First-principles data

r²SCAN+rVV10 predicts that (Be, Hf) co-doped layered hexagonal GaN with 25% Be and 25% Hf on the cation sites, layers held flat (stress-free, one quasi-random Ga24Be12Hf12N48 cell) has a mean Bader net atomic charge on gallium of 1.66 e, a mean Bader net atomic charge on beryllium of 1.74 e, a mean Bader net atomic charge on hafnium of 2.35 e and a mean Bader net atomic charge on nitrogen of -1.85 e.

r²SCAN ΔSCF predicts that an N atom (bonded to 6 Ti at 2.12 to 2.27 Å; 2.9 Å from the defect's centre; 2.2 Å into the electrode from the electrode's outer plane) at O on N's site (in the electrode's outer plane) in a stack of amorphous ZrO2 between TiN(001) electrodes with 5.2 more O per nm² (remark: atoms' shifts narrowly missed their lab check; one small model of the interface) has a N 1s core-electron binding energy (CEBE) from the Fermi level, with one-line calibration to experiment of 396.95 eV and a N 1s core-level shift relative to the mean binding energy inside the defect-free electrode of -0.33 eV.

r²SCAN on HSE06 geometries gives Ca on Zr's site next to Ti on Zr's site in monoclinic ZrO2 (P21/c) (charge -1, spin 1/2, about C1 symmetry, nucleus: Ti with 6 O at 1.84 to 2.15 Å, part of the defect, 2.83 Å from the atom with the most spin) (remark: not checked against measurements; this charge is never the stable one) a nuclear quadrupole coupling constant CQ of ⁴⁷Ti of -18.8 MHz.

HSE06 on r²SCAN+rVV10 geometries predicts that Sn-doped monoclinic ZrO2 (P21/c) with 6.25% of cation sites substituted (clamped to the polar phase's (001) plane at -2% biaxial strain, in its own lowest orientation, one quasi-random Zr30Sn2O64 cell) (remark: not checked against measurements) has a calculated E_gap (counting any defect levels) of 5.2 eV.

HSE06 ΔSCF on HSE06+D3(BJ) geometries predicts that an added Cl atom (bonded to 3 Mo at 2.47 to 2.75 Å; 1.4 Å into the monolayer MoS2 from the interface) at Cl on S's site with added H (charge +1; spin moment 1 μB; 0.6 Å into the monolayer MoS2 from the interface) in a stack of amorphous HfO2 on single-layer MoS2 (remark: atoms' shifts narrowly missed their lab check; one small model of the interface; the mean of any spin-split line) has a Cl 2p3/2 BE with respect to the VBM of monolayer MoS2 (calibrated to one measured peak) of 198.13 eV.

LAK on r²SCAN geometries gives an O atom (bonded to 2 Ga and 1 Zn; 3.08 Å from the defect) at an O vacancy (charge +2; the missing O was bonded to 2 Ga and 1 Zn; nearest metals Ga at 2.3 Å, Ga at 2.5 Å, Ga at 2.6 Å, Zn at 3.1 Å and Ga at 3.4 Å) in gallium zinc oxide (amorphous, 2 Ga per 1 Zn) (remark: such values missed their lab check; a learned potential made the glass) a nuclear quadrupole coupling constant C_Q of ¹⁷O of -5.68 MHz.

r²SCAN gives O interstitial near the amorphous SiO2/amorphous InGaZnO4 interface (1.8 Å into the amorphous InGaZnO4 from interface 1, bonded to 1 In + 1 Si + 1 Zn at charge +2, bonded to 1 In + 1 Si + 1 Zn at charge -2, Fermi level at the VBM of amorphous InGaZnO4, against O2 molecules) (remark: one site in one model; the defect moves or rebonds away from this site; not converged with the cell's size; not checked against measurements) a formation energy of the +1 charge state of 0.13 eV and a formation energy of the 0 charge state of 0.69 eV.

r²SCAN+rVV10 predicts that Mn in place of Ti paired with a vacancy of O at the head-to-tail 90° domain wall on (101) in tetragonal PbTiO3 (charge 0, defect at (0.5, 0.5, 0.5) and (0.5, 0.5, 1) of the non-polar parent's cell, one defect per 89 Å² of wall) (remark: not checked against measurements; a lower bound) has an overall energy barrier for the domain wall to pass the defect, easier direction of 0.111 eV, a maximum cumulative energy rise as the domain wall passes the defect, harder direction of 0.841 eV and a DW migration barrier, defect-free, same wall area of 0.043 eV.

HSE06 on r²SCAN+rVV10 geometries gives a free-standing (001) film of 5 cation layers cut from tetragonal (P42/nmc) Hf0.5Zr0.5O2 (indexed on a 3.6 × 3.6 × 5.2 Å cell, Hf and Zr in alternate planes, bare) (remark: not checked against measurements; it may have no barrier to the lower form; only metastable) a surface energy (mean of both faces) of 1.3 J/m^2, an energy with respect to the bulk monoclinic (P21/c) phase of 537.6 meV per cation and an unsigned vacuum potential jump ΔV_vac between opposite faces of 0.01 eV.

r²SCAN with HSE06 band edges + a hydrogenic model with r²SCAN's band mass predicts that bromine at the sulfur position in ordered ZnSe0.25S0.75 (P-43m, no. 215) (an ordered alloy) (remark: the host's gap may be too narrow; this method missed its lab check) has a trap level Et − Ev (+/0) of 3.00 eV and a trap depth Ec − Et (+/0) of 0.03 eV.

GGA-PBEsol predicts that the tetragonal polymorph of HfO2 (P42/nmc) with 3.12% of its cation sites taken by Ca and 3.12% by W (stress-free, one quasi-random Hf30CaWO64 cell) (remark: not checked against measurements) has a shortest pseudocubic lattice parameter of 5.059 angstrom, a second-longest pseudocubic lattice parameter of 5.063 angstrom and a long-axis lattice parameter of the pseudocubic cell of 5.169 angstrom.

binary-encounter-Bethe (BEB) theory on G0W0 levels//ωB97X-D3(BJ) predicts that gaseous ZnH(SH) (name: hydrido(sulfanyl)zinc) (remark: not checked against measurements) has a total electron ionization cross section at 70 eV of 7.74 Å², a total electron ionization cross section at 100 eV of 7.47 Å², a total electron ionization cross section at 200 eV of 6.08 Å², a total electron ionization cross section at 500 eV of 3.83 Å² and a total electron ionization cross section at 1000 eV of 2.44 Å².

HSE06-D3(BJ)//r²SCAN+rVV10 predicts that the reaction Si2H5* → SiH(SiH3)* + H* (decomposition of an adsorbed fragment; the group's H moves to a surface Si atom that is three or more bonds from its site, and its Si atom bonds to a surface Si atom that is bonded to its site) at the two atoms of one dimer (Si-Si2H5 and Si-H) on otherwise clean Si0.5Ge0.5(001)-2×1, strained to the lattice of Si (−2.0%) (2.36 nm² cell) (remark: r2SCAN+rVV10 missed its lab check on barriers; a lower path may exist; a spin crossing wasn't calculated; a state with two lone dangling bonds may have a lower, spin-polarized form; a structure isn't fully relaxed; one random arrangement of the alloy) has an Ea,rev of 0.89 eV.

HSE06 on r²SCAN geometries predicts that an In atom (bonded to 6 O; 3.06 Å from the defect) at interstitial H (charge +1; as a hydroxyl; nearest metals Zn at 2.5 Å, In at 2.6 Å, In at 2.7 Å, In at 3.1 Å and Zn at 3.1 Å) in indium zinc oxide (amorphous, 2 In per 1 Zn) (remark: such values missed their lab check, which had only other elements; a learned potential made the glass; includes a lasting rearrangement of the glass) has a C_Q (e²qQ/h) of ¹¹⁵In of -261 MHz.

ωB97M-V/SMD//B3LYP-D4 with 12 explicit outer waters gives the aqueous equilibrium [Hg(C2O4)(H2O)3] ⇌ [Hg(C2O4)(OH)(H2O)]⁻ + H2O + H⁺ (ligand, in any protonation state: oxalate) (remark: this method missed its lab check; the method's mean absolute error on like measurements is 1.6 log units) a dissociation constant (pKa, 25 °C) of 7.2 and a standard reaction Gibbs energy at 25 °C of 41.2 kJ/mol.

DD-PBE0 on HSE06 geometries gives Tc on Ge's site in rutile GeO2 (P42/mnm) (charge +1, spin 1, about C2h symmetry) (remark: the ground state is unsure) a total net spin on germanium atoms of 0.06 electrons, a total net spin on oxygen atoms of 0.37 electrons and a total net spin on technetium atoms of 1.57 electrons.

LC-ωPBE-D3(BJ)/SMD//B3LYP-D4 gives the aqueous cleavage of the Si-O bond of Si(OH)F2-OSiH3 (a cluster model of SiO2) by H3PO4 (3 further explicit waters, etchant at 1 mol/L, associative path) (remark: this method missed its lab check) a Gibbs energy change from the separated reactants to the first intermediate (adduct) at 25 °C of 19.9 kJ/mol and a G_rel of the product complex (25 °C, reference: infinitely separated reactants) of 26.0 kJ/mol.

rev-vdW-DF2 predicts that atomic Co adsorbed on Al/Co-terminated CoAl(110) precovered with 4.4 AlCl per nm² (0.91 nm² cell) (remark: this method missed its lab check on clean surfaces) has a formation energy relative to Co(s) of 0.50 eV.

r²SCAN+rVV10//rev-vdW-DF2 gives the decomposition of SiH3Cl* into SiH3* and Cl* over Si-terminated C54 TiSi2(111) with N(CH3)2 preadsorbed at 3.7 × 10¹⁴ cm⁻² (1.36 nm² cell) (remark: the same calculation in rev-vdW-DF2 missed its lab check on clean surfaces' barriers; an adsorbed state may be short-lived; it may split as it lands; the layer rearranges into a higher form than its reference, and a lower one may exist) an activation energy from the adsorbed reactant of 0.79 eV.

HSE predicts that interstitial H in amorphous In-Mg oxide (In:Mg = 5:1) (145-atom sample no. 3, Fermi level at the conduction band minimum, against ½H2) (remark: a learned potential made the glass; not checked against measurements; includes a lasting rearrangement of the glass) has a formation energy of the charge -1 defect at its most stable site as an OH group with two electrons trapped alongside of 0.66 eV.

r²SCAN+rVV10 predicts that the etch step (*Si)3SiH + NF2(g) → (*Si)3Si• + NHF2(g) (NF2• taking H) on hydrogen-terminated silicon (111) with one Si-H bond per top-layer atom (1.15 nm² cell) (remark: not checked against measurements) has a binding energy of the reactant to the surface (negative if bound) of -0.11 eV, a relative energy of the separated products (separated reactants = 0) of 0.26 eV, a reaction energy before product desorption (relative to isolated reactants) of 0.01 eV and a desorption energy of the gas-phase product of 0.24 eV.

HSE gives Al on Si's site next to Mg on Si's site in 4H-SiC (P63mc) (4H polytype, charge -1, spin 1, on the hexagonal site of Si and the quasi-cubic site of Si, about Cs symmetry, nucleus: Al with 4 C at 1.96 to 1.99 Å, part of the defect, 1.96 Å from the atom with the most spin) (remark: the isotropic part lacks core polarization) a ²⁷Al isotropic hyperfine coupling constant of -13.6 MHz and a b(²⁷Al) = (A∥ − A_iso)/2 of 1.64 MHz.

r²SCAN with HSE06 band edges gives palladium at an interstitial site in fluorite calcium difluoride (in the growth that favours it most, with chemical potentials relative to the elements of 0 eV for Pd) (remark: a lower state may be missing; an unsure finite-size correction; not checked against measurements) a formation energy E_f of the defect with charge +4 for a Fermi level at the top of the valence band of -4.24 eV, a formation energy E_f of the defect with charge +3 for a Fermi level at the top of the valence band of -4.58 eV and a formation energy E_f of the defect with charge +2 for a Fermi level at the top of the valence band of -3.51 eV.

r²SCAN+rVV10 predicts that a 2-atom Nb cluster on Ru(0001), with a full layer of H in fcc hollows (remark: this method missed its lab check; reactions weren't searched for, so a lower one may exist) has an energy of the surface-bond-breaking configuration relative to the lowest-energy intact configuration of -2.08 eV.

r²SCAN gives the vacancy-phosphorus pair (V_N–P_N) in gallium mononitride (GaN) (net spin 0 μB at charge +1 and 1 μB at charge 0, in a metastable form at charge +1) (remark: such energies were too low in their lab check) a vertical absorption energy for exciting an electron from the defect at charge 0 to the conduction band of 1.03 eV and a vertical emission energy for radiative hole capture at charge state 0 of 1.34 eV.

r²SCAN with a full core hole gives an O atom (of a hydroxyl; neighbours In at 2.20 Å (which has 6 O), In at 2.20 Å (7 O), In at 2.48 Å (6 O); H at 0.989 Å; 0.99 Å from the defect) at interstitial H (charge +1; as a hydroxyl; nearest metals In at 2.5 Å, In at 2.6 Å, Ga at 2.6 Å, In at 3.0 Å and In at 3.3 Å) in indium gallium oxide (amorphous, 2 In per 1 Ga) (1 eV broadening, energy scale calibrated to ZnO's measured peak) (remark: not checked against measurements; a learned potential made the glass) an O K-edge absorption cross section at the 1st of 3 peaks of 0.95 Mb, an O K-edge XAS peak cross-section (peak 2 of 3) of 0.99 Mb and an O K-edge absorption cross section at the 3rd of 3 peaks of 1.20 Mb.

DD-RSH-CAM gives interstitial K in wurtzite InN (P63mc) (remark: a lower state may be missing; this method missed its lab check) a maximum stable charge state of 1 e and a lowest stable charge state of 0.00 e.

r²SCAN+rVV10 gives Sb4 adsorbed on single-layer 1T-SnS2 (unreacted with the surface) (remark: this method missed its lab check; the flat form isn't level) an energy of the heaped or upright form relative to the flat-lying form of -1.60 eV.

harmonic transition-state theory on optB88-vdW//rev-vdW-DF2 predicts that the reaction SiH3SiH2* → SiH3* + SiH2* on Si-terminated Mo3Si(110) precovered with 4.4 Cl per nm² (1.35 nm² cell) (remark: the same calculation in rev-vdW-DF2 missed its lab check on clean surfaces' barriers; the layer rearranges into a higher form than its reference, and a lower one may exist; an adsorbate has partly split; an adsorbed state may be short-lived) has a log10 of the forward rate constant in s⁻¹ at 200 °C of 9.5, a log10 of the forward rate constant in s⁻¹ at 300 °C of 10.1 and a log10 of the forward rate constant in s⁻¹ at 400 °C of 10.6.

r²SCAN+rVV10 gives a free-standing (0001) film of 6 cation layers cut from wurtzite (P63mc) ZnO (2×2 cell, with 3 × (OH⁻ added on the positive face and H⁺ added on the negative face) per 36 Å² cell) (remark: not checked against measurements) a percentage change from bulk in the separation of cation layers 1 and 2 (labelled from the positively polarised face) of 4.8 %, a percentage change from bulk in the separation of cation layers 2 and 3 (labelled from the positively polarised face) of 1.7 %, a percentage change from bulk in the separation of cation layers 3 and 4 (labelled from the positively polarised face) of 1.6 %, a percentage change from bulk in the separation of cation layers 4 and 5 (labelled from the positively polarised face) of 1.6 % and a percentage change from bulk in the separation of cation layers 5 and 6 (labelled from the positively polarised face) of 1.8 %.

HSE gives SiO2/Ge(001) interface with a nearby oxygen vacancy (0.4 Å into the Ge from interface 2, at a site bonded to 2 Ge) (remark: one site in one model) a total spin magnetization in charge state 0 of 0.00 Bohr magnetons and a minimum germanium–germanium separation across the vacancy in the 0 charge state of 2.57 angstrom.

PBEsol on rescaled r²SCAN geometries gives the V_N–Br complex in AlTiN2 (I41/amd, no. 141) (Br next to 3 Al and 3 Ti and 10 N) (remark: not checked against measurements; the small cell strains the interstitial, raising its energy) a binding energy of interstitial bromine to the vacancy excluding ZPE (positive for attraction) of 5.87 eV and an Eb(Br–vacancy) for interstitial Br (positive = bound, incl. r²SCAN ZPE) of 5.87 eV.